Computed values

* isolated neutral As–Lu atom pair, lowest-lying state found, unrestricted orbitals: scalar-relativistic CCSD(T) (remark: unlike r2SCAN's) net number of unpaired spins (1.2 Å apart) 0.00
* clean TiN (100) facet, reaction Ru(tmm)(CO)3 → Ru(tmm)(CO)2* + CO* (Ru(tmm)(CO)3 = tricarbonyl(trimethylenemethane)ruthenium) at a full inhibitor layer of butanal (bound by butanal → C4H7O* + ½ H2; 5.6 per nm²), less one molecule per cell,, in-plane cell area 1.78 nm², pressure of the gas 10 Pa: transition-state theory on optB88-vdW//r2SCAN+rVV10 (remark: not checked against measurements; with estimated vibrations) log10 of the rate constant of the reaction from the adsorbed state in s⁻¹ (250 °C) -11.7